{"compound": "GaAl₃As₄", "space_group": "No. 38", "method": "GGA-PBEsol", "remark": "doubtful: the k-mesh, or the interpolation on it, may be too coarse", "mean high-frequency relative permittivity": 10.49}
{"compound": "pyrite-type magnesium ditelluride", "system": "biaxial ε_∥ = -1.5%, (111) plane", "method": "GGA-PBEsol", "remark": "doubtful", "mean high-frequency relative permittivity": 11.28, "polarization-averaged long-wavelength refractive index": 3.359}
{"compound": "GeSi₅N₈", "space_group": "No. 82", "system": "(100) plane strained biaxially by +4.5%, remaining dimensions unchanged", "method": "r2SCAN+D3(BJ)-ATM", "mean high-frequency relative permittivity": 4.759, "polarization-averaged long-wavelength refractive index": 2.182}
{"compound": "zinc-blende CdS", "space_group": "F-43m", "system": "at 8 GPa", "expt.": "CdS (hawleyite, F-43m) at ambient pressure: refractive index = 2.5 (at 589 nm); CdS (zincblende, F-43m) at ambient pressure: electronic permittivity = 5.27", "method": "GGA-PBE", "remark": "doubtful", "mean high-frequency relative permittivity": 6.079, "polarization-averaged long-wavelength refractive index": 2.466}